First-principles data

Zn3Cu2Ni2Ge(01-18) surface (space group R-3m) by r2SCAN (remark: on (01−18), next to Ni) => r²SCAN barrier height ΔE‡ for dissociating adsorbed H2 0.19 eV, r2SCAN saddle-point energy for H2 dissociation 0.03 eV
Ni2InSb (space group P-6m2) by r2SCAN+rVV10 => volume per atom 16.9 A^3/atom
AlRe5WV3 (space group I4/mmm) by r2SCAN => formation enthalpy -0.35 eV per atom
CaAl2SiO6 (space group C2), (22-1) surface by r2SCAN => γ_surf 1.40 J/m²
Nb7PdS16 (space group Pmma) by HSE06 => computed electronic band gap 0.00 eV
Ga4C3 (space group R-3m) by r2SCAN => volume per atom 12.3 A^3/atom
La2Ni3 (space group R-3m), (0001) surface by r2SCAN => γ_surf 0.38 J/m²
ZnCdMgBi2Br12 (space group P312) by HSE06 => computed electronic band gap 3.76 eV
W2Co3Ge (space group P63/mmc) by PBEsol => mass density 14.11 g/cc, signed distance to the hull of all other phases (positive above) 3 meV per atom, DOS at the Fermi level 1.17 per eV per atom
WMg3O6 (space group R3) by HSE06 => computed electronic band gap 4.84 eV
manganochromite (Cr2MnO4), (100) surface plane by r2SCAN+U => VBM depth below vacuum 4.88 eV
MgIn7V7O32S (space group P1) by r2SCANh => total magnetic moment per atom 0.00 μB/atom
In17GdGeSe8S9 (space group R3m) by r2SCAN+rVV10 => mass density 4.58 g/cc, signed distance to the hull of all other phases (positive above) 197 meV per atom, cohesive energy per atom 3.41 eV per atom
Nb5Bi2Na7O21 (space group R3) by r2SCAN => formation enthalpy -2.30 eV per atom
Ir5Ba6Te16 (space group C2/m) by r2SCAN => total magnetic moment per atom 0.00 μB/atom
RbTeOF5 (space group P1) by r2SCAN => mass density 4.11 g/cc, signed distance to the hull of all other phases (positive above) 1 meV per atom, cohesive energy per atom 3.54 eV per atom